First-principles data

[TASK] ilmenite-type ZnSnO3 (R-3), -1% uniaxial strain along [0001]: hole mass (harmonic mean over directions) = 3.053 m_e
[r2SCAN] TlVF8 (Amm2), +1% uniaxial strain along [001] (remark: doubtful): hole mass (harmonic mean over directions) = 0.880 m_e
[r2SCAN] chalcopyrite CdSnP2, +2% isotropic strain within the (100) plane: hole mass (harmonic mean over directions) = 0.139 m_e, energy relative to the unstrained cell = 5.112 meV/atom, mean in-plane stress, positive in tension = 1.640 GPa
[vdW-DF-C09] C3BrN (P21/m): hole mass (harmonic mean over directions) = 1.163 m_e
[r²SCAN+D3(BJ)] monoclinic S (P21/c), at 4 gigapascals: hole mass (harmonic mean over directions) = 1.064 m_e
[HISS+SOC] C12H30I4N2 (C2/m), at 6 GPa (remark: doubtful): hole mass (harmonic mean over directions) = 2.204 m_e
[PBEsol] cubic Rb2SeCl6 (Fm-3m): hole mass (harmonic mean over directions) = 2.053 m_e, shear modulus (Hill average) = 7.75 GPa, Young's modulus (Hill average) = 19.61 GPa, elastic constant C11 = 21.85 GPa, elastic constant C12 = 9.89 GPa
[PBEsol] tetragonal Cu2HgTiS4 (I-42m) (remark: doubtful): hole mass (harmonic mean over directions) = 0.813 m_e